Calculated properties

* As2Se3 in C2/m, Sr on As's site, on the 4i site with 3 Se neighbours at a mean 2.47 Å: r2SCAN+rVV10 shortest Sr–Se bond length, q = -1 3.02 Å, displacement of Sr from the lattice site in charge state -1 0.74 Å